According to HSE06 ΔSCF on r2SCAN+rVV10 geometries, a surface Hf atom (bonded to 6 O; 1.3 Å below the surface's top heavy atom; one of 2 alike) of pristine am-HfO₂ surface (remark: its lab check passed, but had no case like this; one small patch, and a learned potential made the glass; its calibration, in a metal, may not carry over; less sure for a transition metal in a compound) has a core-level Hf 4f7/2 binding energy (from the vacuum level, calibrated to one measured line) of 21.32 eV.